Simulation summary

| Crystal | Space group | System | Functional | ¹⁷O nuclear quadrupole coupling e²Qq/h [MHz] | Voronoi spin population of the atom [electrons] |
|---|---|---|---|---|---|
| quartz (SiO2) | P3_221 | Al substituting for Si adjacent to Ga substituting for Si (Al_{Si}–Ga_{Si}), charge -1, spin 1/2, about C1 symmetry, nucleus: O with 1 Al at 1.82 Å and 1 Ga at 1.90 Å, with the most spin | r²SCAN on HSE06 geometries | -14.1 | 0.861 |